compound & symmetry & method & volume per atom [Å^3/atom] \\
\hline
LaNiSn3 & I4mm, #107 & r2SCAN+rVV10 & 23.8 \\
Sr5Ta4O15 & P-3m1, #164 & HSE & 13.3 \\
SnSe3 & P2_1/m, #11 & r2SCAN+rVV10 & 27.5 \\
CuSbAs2 & I-42d, #122 & r2SCAN+rVV10 & 23.9 \\